DFT results

According to DFT (r2SCAN), titanium oxide (TiO₂) (#60) has an effective static dielectric constant seen by a point charge of 242.0.
At the DFT (r2SCAN) level, ZnGa2SiAs4 (I-42m) shows an effective static dielectric constant seen by a point charge of 13.1.
At the DFT (r2SCAN) level, o-Zr₃N₄ shows an effective static dielectric constant seen by a point charge of 56.3.
At the r²SCAN+rVV10 level, ordered Ga₀.₅Al₀.₅Te (#8) shows an effective static dielectric constant seen by a point charge of 9.3.
According to r²SCAN+rVV10, ordered CaMg₀.₅Cd₀.₅S₂ (#10) has an effective static dielectric constant seen by a point charge of 14.1.
At the r²SCAN+rVV10 level, CaLu₂ZrSeS₅ (#1) shows an effective static dielectric constant seen by a point charge of 15.0.
At the DFT (PBEsol) level, CsRaBiTeO₆ (#166) shows an effective static dielectric constant seen by a point charge of 37.6.
According to r²SCAN+rVV10, sodium bismuth selenide (NaBiSe₂) (#227) has an effective static dielectric constant seen by a point charge of 45.0.
At the DFT (r2SCAN) level, PbSiC₂ (#33) shows an effective static dielectric constant seen by a point charge of 15.8.
At the r²SCAN+rVV10 level, BiSb3S6 (P21/m) shows an effective static dielectric constant seen by a point charge of 57.2.
According to r²SCAN+rVV10, Sn2S3 (R-3) has an effective static dielectric constant seen by a point charge of 20.8.
According to r²SCAN+rVV10, potassium bismuth selenide (KBiSe₂) (#15) has an effective static dielectric constant seen by a point charge of 14.0.